Simulation summary

formula & space group & method & remark & formation energy [eV per atom] \\
\hline
MgScPt & Cmcm & HSE06 & doubtful: it includes the strain energy of another functional's geometry & -1.0 \\
thortveitite-type scandium digermanate & - & r2SCAN+D3(BJ) & - & -2.8 \\
HfRuIr₆ & P4/mmm & AM05 & - & -0.4 \\
NaSbTi₂O₆ & C2/m & MACE-MPA-0 (machine-learned potential) & - & -2.5 \\